{"formula": "Tl2PaU2S6", "sg": "No. 12", "xc": "r²SCAN+rVV10", "minimum protactinium–sulfur bond distance d_min [Å]": 2.74, "minimum uranium–sulfur bond distance d_min [Å]": 2.79, "minimum thallium–sulfur bond distance d_min [Å]": 3.21}
{"formula": "Ce3Mg2Pt3Ga", "sg": "No. 38", "xc": "r²SCAN", "minimum platinum–gallium bond distance d_min [Å]": 2.64, "minimum magnesium–platinum bond distance d_min [Å]": 2.72, "minimum cerium–platinum bond distance d_min [Å]": 3.00}
{"formula": "Rb2Pu2O7", "sg": "No. 74", "xc": "r²SCAN+U", "minimum plutonium–oxygen bond distance d_min [Å]": 1.80, "minimum rubidium–oxygen bond distance d_min [Å]": 2.75}
{"formula": "BaNiCu2", "sg": "R3m", "xc": "r²SCAN", "minimum nickel–copper bond distance d_min [Å]": 2.43, "dNN(Cu–Cu) [Å]": 2.44, "minimum barium–nickel bond distance d_min [Å]": 2.93}
{"formula": "AcRhSbO", "sg": "No. 129", "xc": "r²SCAN", "minimum actinium–oxygen bond distance d_min [Å]": 2.49, "minimum rhodium–antimony bond distance d_min [Å]": 2.59}
{"formula": "Ca2NiWO6", "sg": "No. 12", "xc": "r²SCAN+U", "minimum tungsten–oxygen bond distance d_min [Å]": 1.91, "minimum nickel–oxygen bond distance d_min [Å]": 2.04, "minimum calcium–oxygen bond distance d_min [Å]": 2.31}
{"formula": "MgZr3Pd12", "sg": "No. 123", "xc": "r²SCAN", "minimum zirconium–palladium bond distance d_min [Å]": 2.74, "dNN(Pd–Pd) [Å]": 2.81, "minimum magnesium–palladium bond distance d_min [Å]": 2.82}
{"formula": "La2Ir", "sg": "Pnma", "xc": "r²SCAN", "minimum lanthanum–iridium bond distance d_min [Å]": 2.64}
{"formula": "CrNi2Ir", "sg": "No. 25", "xc": "r²SCAN", "minimum chromium–nickel bond distance d_min [Å]": 2.46, "dNN(Ni–Ni) [Å]": 2.51, "minimum nickel–iridium bond distance d_min [Å]": 2.52}
{"formula": "CsNaMnSe3", "sg": "No. 11", "xc": "r²SCAN+rVV10", "minimum manganese–selenium bond distance d_min [Å]": 2.33, "minimum sodium–selenium bond distance d_min [Å]": 2.82, "minimum cesium–selenium bond distance d_min [Å]": 3.60}
{"formula": "NbPd14In", "sg": "P4/mmm", "xc": "r²SCAN", "minimum niobium–palladium bond distance d_min [Å]": 2.73, "dNN(Pd–Pd) [Å]": 2.76, "minimum palladium–indium bond distance d_min [Å]": 2.78}
{"formula": "CaAu2Cl8", "sg": "No. 15", "xc": "r²SCAN+rVV10", "minimum gold–chlorine bond distance d_min [Å]": 2.28, "minimum calcium–chlorine bond distance d_min [Å]": 2.72}
{"formula": "NiCu2Zn5", "sg": "No. 139", "xc": "r²SCAN", "minimum copper–zinc bond distance d_min [Å]": 2.55, "minimum nickel–zinc bond distance d_min [Å]": 2.59, "dNN(Zn–Zn) [Å]": 2.59}
{"formula": "PbPaF6", "sg": "Fm-3m", "xc": "r²SCAN", "minimum protactinium–fluorine bond distance d_min [Å]": 2.20, "minimum lead–fluorine bond distance d_min [Å]": 2.46}
{"formula": "Fe4CoIr", "sg": "No. 12", "xc": "r²SCAN", "dNN(Fe–Fe) [Å]": 2.47, "minimum iron–cobalt bond distance d_min [Å]": 2.48, "minimum iron–iridium bond distance d_min [Å]": 2.55}
{"formula": "Sr2Pt3In4", "sg": "No. 189", "xc": "r²SCAN", "minimum platinum–indium bond distance d_min [Å]": 2.67, "minimum strontium–platinum bond distance d_min [Å]": 2.94}